Calculated properties

We ran optB88-vdW//r²SCAN+rVV10 on the reaction RuO4 → RuO4* (between the inhibitors) at a full inhibitor layer of aniline (bound by aniline → C6H6N* + ½ H2; 5.4 per nm²), less one molecule per cell, on clean (111) surface of copper (surface cell area 1.48 nm²) (remark: not checked against measurements) and found that its energy of the adsorbed products relative to the separated reactants is -2.42 eV.

When Hf₀.₅Zr₀.₅O₂ in space group Pca2₁ (No. 29) ((111) film, biaxial strain ε = 0%, one quasi-random cation arrangement in a Hf₁₆Zr₁₆O₆₄ cell) is calculated with r²SCAN+rVV10, the average dynamical charge of Hf, Born (transverse) is 5.25 e, the average dynamical charge of Zr, Born (transverse) is 5.33 e and the average dynamical charge of O, Born (transverse) is -2.65 e.

When the removal of one surface atom as Pt(g) on initially clean Pt(111) after adsorption of 3.7 Cl atoms per nm² (0.80 nm² supercell) is calculated with r²SCAN+rVV10 (remark: not checked against measurements; an upper bound), the removal energy of the most easily removed site found, with surface species providing any ligands is 6.58 eV.

When the reaction O-H* + (O)2InMe* → (O)3In* + CH4 (later ligand exchange; following O-H* + InMe3 → O-InMe2* + CH4 and then O-H* + O-InMe2* → (O)2InMe* + CH4; the grafted In is bonded to two O of the surface) on amorphous SiO₂ surface with an OH density of 4.1 nm⁻² (1.45 nm² supercell) is calculated with ωB97M-V//r²SCAN+rVV10 with a CCSD(T) cluster correction (remark: r2SCAN+rVV10 missed its lab check on barriers; may be largely strain; one patch of a glass that a learned potential made), the E_act, measured from the start of the reaction coordinate is 1.58 eV and the maximum uphill energy along the full pathway through desorption, from any state to any later one is 1.58 eV.

We ran r2SCAN on Cl substituting for Ru at the RuAl(110)/Si-terminated 3C-SiC(111) coincidence interface (substituting on the most open Ru site, one solute atom per 1.64 nm², matched at 13:20 surface cells, rotated by 16.1°, SiC strained by 0.8% and -1.3%) (remark: not checked against measurements; an idealized interface, with no sites tried inside the SiC; the host has moments that may be an artifact) and found that its segregation energy E_seg (zero: solute substituting in bulk RuAl, negative: bound) is -1.11 eV.

When the V_O–C_Al center in sapphire (Al₂O₃) (charge +1, atom: Al with 5 O at 1.81 to 1.94 Å, 2.0 Å from the defect) is calculated with PBEsol ΔSCF on r²SCAN geometries (remark: such values missed their lab check, which had only other elements), the Al 2p core-level shift (CLS) referenced to the ideal bulk crystal is 0.71 eV.

We ran r2SCAN on a Zn atom (bonded to 4 O at 1.92 to 1.99 Å) in amorphous In-Ga-Zn-O (In:Ga:Zn = 3:1:2) (quenched, defect-free, sample ID 7) (remark: such values missed their lab check; a learned potential made the glass) and found that its C_Q(⁶⁷Zn) is 9.2 MHz and its quadrupolar asymmetry is 0.49.

We ran r²SCAN with semicore states on a Zn atom (bonded to 4 O at 1.90 to 2.00 Å) in amorphous InGaZnO4 (cooled at 270 K/ps) (defect-free, quenched sample 1) (remark: such values missed their lab check; a learned potential made the glass) and found that its C_Q(⁶⁷Zn) is -20.8 MHz.